Calculated properties

| Compound | Symmetry | Method | Result |
|---|---|---|---|
| LaPd4Si2 | P42/mnm | r2SCAN | mean Bader basin volume (La) 20.1 Å³; mean Bader basin volume (Pd) 17.8 Å³; mean Bader basin volume (Si) 14.0 Å³ |
| SnY₆S₄ | #63 | r2SCAN | absorption of a small sphere in water (400 to 700 nm) 32 μm²/μm³; absorption of a small sphere in water (700 to 1350 nm) 7.9 μm²/μm³ |
| InPdMg₄ | #140 | r2SCAN | quadrupole coupling size (In) 103 MHz; highest NQR line (In) 17.2 MHz |
| TaTi₂C₂ | #15 | r2SCAN | mean interband ε2 from 800 to 2500 nm 23 |
| In₃K₂CsF₁₂ | #166 | r2SCAN | mean Bader charge (Cs) 0.93 e; mean Bader charge (K) 0.93 e; mean Bader charge (In) 2.20 e; mean Bader charge (F) -0.78 e |
| ZrCuNaTeSe₂ | #63 | HSE06 | calculated least direct gap 0.33 eV; calculated band gap with spin-orbit coupling 0.26 eV; calculated least direct gap with spin-orbit coupling 0.26 eV |
| BiYLa | #139 | r²SCAN+rVV10 | plasma frequency 3.21 eV; rms Fermi velocity 4.05 ×10⁵ m/s; resistivity times mean free path 21.3 ×10⁻¹⁶ Ω m²; lowest plasma frequency 1.85 eV; highest plasma frequency 3.71 eV; resistivity times mean free path along best axis 16.6 ×10⁻¹⁶ Ω m² |
| Na2Ca4ZrNbSi4O17F | P21 | r2SCAN | mean Bader charge (F) -0.86 e |